Crystal; Symmetry; System; Functional; Remark; Result
Tl2CdGeS4; I-42m; (100) surface, 11.5 Å film; HSE06 hybrid DFT; -; electron affinity 4.7 eV
tetragonal NiAu; No. 129; (001)-oriented surface, 13.9 Å film; GGA-PBEsol; -; surface energy 1.1 J/m2
SnPtO4; -; tin-site germanium in a sheet, 25% Ge; mBEEF; -; electron affinity 5.4 eV
tetragonal Ta2NbMo3; No. 123; neutral molybdenum-on-niobium antisite, 24-atom cell; GGA-PBEsol; -; density of states within about 0.4 eV of the Fermi level 0.660 states/eV per atom
B1 CdSe; -; cadmium-site gadolinium, 1 in 16; r2SCAN meta-GGA; -; "density of states within about 0.4 eV of the Fermi level 0.067 states/eV per atom; spin polarisation near the Fermi level -3.26 %; net spin moment of the cell 7.008 μB; largest spin moment on one atom 6.760 μB"
hexagonal Sr4Zn3F14; No. 189; fluorine-site sulfur (site 4 of 4), 1 in 28; HSE06 hybrid DFT; -; "calculated widest gap near the Fermi level 3.773 eV; calculated gap between filled and empty levels 2.494 eV; net spin moment of the cell 1 μB; largest spin moment on one atom 0.550 μB"
CrVO4-type PVO4; -; phosphorus-site silicon, 1 in 6; r2SCAN meta-GGA; not the ground state; "net spin moment of the cell 11 μB; largest spin moment on one atom 1.617 μB"
orthorhombic TaNbNi; No. 70; (100)-oriented surface, 5.0 Å film; HSE06 hybrid DFT; doubtful: it includes the strain energy of another functional's geometry; surface energy 2.6 J/m2
tetragonal Mg5LaY2; No. 139; (100)-oriented surface, 5.3 Å film; HISS; -; density of states within about 0.2 eV of the Fermi level 0.725 states/eV per atom
tetragonal K2CdGeO4; No. 82; (100)-oriented surface, 11.8 Å film; vdW-DF2; -; ionization energy 6.0 eV
monoclinic CsTiTe2; No. 15; -; r2SCAN+SOC; -; net moment 0.3 μB/atom
triclinic Ag2PdSnF8; No. 2; (110)-oriented surface, 7.5 Å film; HSE06 hybrid DFT; -; calculated smallest direct gap 3.117 eV